HSE06 gives the zincblende cadmium(II) oxide (110) surface (10.9 Å thick film) an ionization potential of 6.57 eV. PBEsol predicts that the (11-20) surface of ScAlN2 in P3m1 (5.0 Å film) has an ionization potential of 4.34 eV. r2SCAN predicts that the Si2CGe (100) surface in Pmn21 (10.0 Å thick film) has an ionization potential of 5.03 eV. LDA gives the Na4OBr2 (001) surface in I4/mmm (21.8 Å thick film) an ionization potential of 4.48 eV. r2SCAN predicts that the Mg3SSe2 (100) surface in I-4m2 (8.3 Å thick film) has an ionization potential of 6.56 eV. PBE+D3(BJ) predicts that the InBP2 (11-20) surface in P3m1 (7.3 Å thick film) has an ionization potential of 4.84 eV. PBEsol gives the ScNaCs2I6 (110) surface in Fm-3m (8.4 Å thick film) an ionization potential of 5.81 eV. PBE predicts that the ordered PbS0.5Se0.5 (11-20) surface in R-3m (4.3 Å thick film) has an ionization potential of 4.82 eV. PW91 predicts that the In3PAsSb (010) surface in Cm (6.5 Å thick film) has an ionization potential of 4.87 eV. PBE+D3(BJ) predicts that the BiAlO3 (11-20) surface in R-3 (10.1 Å thick film) has an ionization potential of 5.90 eV. PBE predicts that the ordered AlP0.5As0.5 (010) surface in Cm (17.9 Å thick film) has an ionization potential of 5.49 eV. LAK predicts that the PbSnS2 (110) surface in P4/mmm (11.8 Å thick film) has an ionization potential of 4.20 eV. PBE gives the chalcopyrite magnesium silicon nitride (110) surface (8.2 Å thick film) an ionization potential of 5.29 eV. PBEsol gives a freestanding sheet of CrTiBr6 an ionization potential of 4.97 eV. PBE predicts that the BiCuSCl2 (100) surface in Cmcm (4.0 Å thick film) has an ionization potential of 6.04 eV. optB88-vdW predicts that the wolframite indium tantalate (001) surface in P2/c (10.4 Å thick film) has an ionization potential of 6.76 eV.